Calculated properties

2H-WSe2 (P63/mmc) with Sn on 4.17% of the W sites (6.7×10²⁰ cm⁻³), bulk layered crystal, periodic array of neutral dopants, at the undoped r2SCAN+rVV10 lattice, site symmetry -6m2, no spin-orbit coupling; TASK on r2SCAN+rVV10 geometries (remark: not checked against measurements; another form is close in energy, and other methods may prefer it; the valence band edge is ill-defined); theoretical mean energy of the second-lowest minority-spin impurity band in the gap above the valence band edge 1.39 eV; theoretical second-lowest minority-spin in-gap impurity band bottom relative to the VBM 1.20 eV; theoretical upper edge of the second-lowest minority-channel impurity band within the gap, above the valence-band edge 1.51 eV; band filling of the second-lowest minority-channel impurity band inside the gap 0.0 %; tin fraction of the 2nd-lowest minority-spin impurity band in the gap 18 %; 2nd-lowest minority-spin in-gap IB weight on Sn's neighbors 38 %